Calculations on Sm2Pr2O4Se3 [Amm2, no. 38] with HSE06 yield an energy of formation of -2.90 eV/atom. Calculations on ZnTh2 [I4/mcm, no. 140] with PBE yield an energy of formation of -0.15 eV/atom. With r²SCAN, we obtain for Re3W3Zr2Th [P-3m1, no. 164] a density of 14.99 g/cm³, an energy above competing phases of 98 meV/atom, a cohesive energy of 7.23 eV/atom and a states at Fermi level of 0.69 per eV per atom. With r²SCAN, we obtain for ScCuBa2O4 [P4/mmm, no. 123] a density of 5.47 g/cm³, an energy above competing phases of -41 meV/atom and a cohesive energy of 5.72 eV/atom.